## amorphous Al2O3 surface with an OH density of 7.2 nm⁻², reaction EtI → I* + C2H5* (EtI = iodoethane), 1.11 nm² cell, gas at 10 Pa
transition-state theory on HSE06-D3(BJ)//r2SCAN+rVV10 results
remark: r2SCAN+rVV10 missed its lab check on sticking probabilities; one patch of a glass that a learned potential made; other bonds change too; the slab has a lower form; with estimated vibrations
log10 of the first-order rate constant for reaction of the adsorbed species, in s⁻¹, at 250 °C: -1.5

## a-SiO2 with 4.1 F/nm², reaction MoCl5 → MoCl4* + Cl*, 1.45 nm² cell, gas at 10 Pa
transition-state theory on optB88-vdW//r2SCAN+rVV10 results
remark: r2SCAN+rVV10 missed its lab check on sticking probabilities; one patch of a glass that a learned potential made; the slab has a lower form; with estimated vibrations
log10 of the first-order rate constant for reaction of the adsorbed species, in s⁻¹, at 250 °C: -13.8

## a-Si3N4 with an areal density of 4.3 per nm² for NH2 and 4.3 per nm² for NH, reaction N-[C3H7Cl2Si]* + HfCl4 → N-HfCl3* + [C3H7Cl2Si]Cl at a full inhibitor layer of trichloro(propyl)silane (bound by Si(nPr)Cl3 + H* → SiC3H7Cl2* + HCl; 2.6 per nm²), 1.16 nm² cell, gas at 10 Pa
transition-state theory on ωB97M-V//r2SCAN+rVV10 results
remark: not checked against measurements; a higher saddle may lie on the way; its edge-sharing tetrahedra may be unusually reactive; one patch of a glass that a learned potential made; the slab has a lower form; with estimated vibrations
log10 of the first-order rate constant for reaction of the adsorbed species, in s⁻¹, at 250 °C: -15.4

## bare Cu(111), reaction [C6H4N3]* + Ru(tmm)(CO)3 → [C6H4N3]Ru(tmm)(CO)2* + CO (Ru(tmm)(CO)3 = tricarbonyl(trimethylenemethane)ruthenium) at a full inhibitor layer of benzotriazole (bound by benzotriazole → C6H4N3* + ½ H2; 4.7 per nm²), 1.48 nm² cell, gas at 10 Pa
transition-state theory on optB88-vdW//r2SCAN+rVV10 results
remark: not checked against measurements; from a constrained structure, not a true saddle; with estimated vibrations
log10 of the first-order rate constant for reaction of the adsorbed species, in s⁻¹, at 250 °C: -25.4

## amorphous HfO2 surface with an OH density of 6.7 nm⁻², reaction O-H* + HfCl4 → O-HfCl3* + HCl at a full inhibitor layer of butylphosphonic acid (bound by BuPO3H2 + OH* → PC4H10O3* + H2O; 3.3 per nm²), 1.19 nm² cell, gas at 10 Pa
transition-state theory on optB88-vdW//r2SCAN+rVV10 results
remark: not checked against measurements; one patch of a glass that a learned potential made; the top may be a constrained point on the way into the layer; with estimated vibrations
log10 of the first-order rate constant for reaction of the adsorbed species, in s⁻¹, at 250 °C: 4.4

## clean Ru(0001), reaction [C2H5O]* + Hf(NMe2)4 → NMe2* + [C2H5O]Hf(NMe2)3 (Hf(NMe2)4 = tetrakis(dimethylamido)hafnium) at a full inhibitor layer of ethanol (bound by EtOH → C2H5O* + ½ H2; 5.7 per nm²), less one molecule per cell,, 1.57 nm² cell, gas at 10 Pa
transition-state theory on rev-vdW-DF2//r2SCAN+rVV10 results
remark: not checked against measurements; from a constrained structure, not a true saddle; the top may be a constrained point on the way into the layer; with estimated vibrations
log10 of the first-order rate constant for reaction of the adsorbed species, in s⁻¹, at 250 °C: -1.4

## clean Mo(110), reaction MoO2Cl2 → MoO2Cl* + Cl* at a full inhibitor layer of 1-hexyne (bound by BuCCH → C6H9* + ½ H2; 5.9 per nm²), less one molecule per cell,, 1.54 nm² cell, gas at 10 Pa
transition-state theory on optB88-vdW//r2SCAN+rVV10 results
remark: not checked against measurements; from a constrained structure, not a true saddle; the rate leaves out the wait in a deeper state, so may be far too fast; the top may be a constrained point on the way into the layer; with estimated vibrations
log10 of the first-order rate constant for reaction of the adsorbed species, in s⁻¹, at 400 °C: 8.1